Within r2SCAN+rVV10, an isolated HfO$_{2}$(111) slab of 5 cation planes constructed from the rhombohedral R3 phase (indexed on a 5.1 × 5.1 × 5.1 Å cell, with 4 H2O taken up on each face per 44 Å² cell, faces named by its polarization as cut) (remark: not checked against measurements; the film left that phase as it relaxed, and what it became depends on the search) is found to have a ⟨d(M–OH)⟩ for μ_2-OH on the P+ face of 2.17 Å, a ⟨q$_{Bader}$⟩ for OH coordinated by 2 cations on the positive polar face of -0.69 e, a mean Bader charge of H2O bound to no cations (at the polarization's positive face) of -0.01 e, a d$_{avg}$(H$_{2}$O–cation) for 1-coordinate H$_{2}$O at the positive polar surface of 2.32 Å and an average Bader charge of H$_{2}$O coordinated to 1 cation on the positively polarized surface of 0.01 e.